With r²SCANh, we obtain for In8Cu7NaS16 (space group I-4, no. 82) a calculated VBM–CBM gap of 1.17 eV.

Calculations on ScPd6Bi (space group P4/mmm) (vacancy: Pd2) with r²SCAN, with the LDA for the positron yield a positron bulk lifetime τ_b of 113 ps and a share of the positron within 2 Å of the missing Pd2 of 72 %.

With the study of a defect (r²SCAN, against HSE06's band edges, with one trapped carrier's self-interaction removed), we obtain for an interstitial Br atom in tetragonal MoBaO4 a defect formation energy for a midgap Fermi level, minimized over the allowed atomic chemical potentials of 3.36 eV and an interstitial E_f at E_F = E_g/2 (elemental chemical potential) of 2.28 eV.

Calculations on a dilute V solute in CoIr2 (space group Immm) with r2SCAN meta-GGA yield an E_sol(V) of -1.63 eV, a vanadium solution energy E_sol at saturation of 0.59 eV and a V impurity relaxation volume Ω_rel of -1.8 Å3.

Calculations on ε1-Cu3Ge (space group Pmmn) with the RPA on formation and cohesion (on r²SCAN's orbitals) yield a RPA formation energy of -0.02 eV atom⁻¹ and an E_coh (RPA) of 3.43 eV atom⁻¹.

With r2SCAN meta-GGA, we obtain for the (001) facet of Ta4N5 (space group I4/m, no. 87) a r2SCAN-calculated energy of nondissociative adsorption of H2O of -0.85 eV.

With r2SCAN meta-GGA, we obtain for ScCuBaTe3 (space group Cmcm, no. 63) (no spin) a B_0 of 41 GPa.

Calculations on PbGeS3 (space group P2_1/c, no. 14) with r²SCAN+rVV10 yield a B_0 of 27 GPa.

With r²SCAN+rVV10, we obtain for ZnNa2Se2 (space group Ibam, no. 72) a minimum anti-site pair energy of 1.54 eV.

With r2SCAN meta-GGA, we obtain for In3Y9N2 (space group P-3m1, no. 164) a volume per atom of 24.3 Å3/atom.

With r2SCAN meta-GGA, we obtain for Rh2Ni3 (space group Immm, no. 71) a formation energy from the elements of 0.02 eV atom⁻¹.

Calculations on BiLi5 (space group R-3m, no. 166) with r2SCAN meta-GGA yield a formation energy from the elements of -0.35 eV atom⁻¹.

With r2SCAN meta-GGA, we obtain for the (001) facet of MnIn8P7F48 (space group P1, no. 1) a specific surface energy of 0.11 J m-2.

Calculations on Sn8TiCd8Cu15Te16S16 (space group P1, no. 1) with r²SCAN+rVV10 yield a volume per atom of 25.2 Å3/atom.

Calculations on melilite-type MgBa2Si2O7 with G0W0@r²SCAN yield a calculated QP gap at the G0W0 level of 7.58 eV. In the lab, MgBa2Si2O7 (phase not stated) shows a band gap of 7.44 eV (approximate, host of Eu-doped phosphor, photoluminescence excitation).

With r²SCAN+U+rVV10, we obtain for Tc3NiO8 (space group R-3m, no. 166) a formation energy from the elements of -1.37 eV atom⁻¹.